Simulation summary

MoSrO3 [Imma]
functional: PBEsol+DMFT
largest local d moment surviving at long times in the paramagnet: 0.431 μ_B
maximum short-time (τ = 0) d-shell moment: 1.749 μ_B
quasiparticle mass enhancement 1/Z: 1.455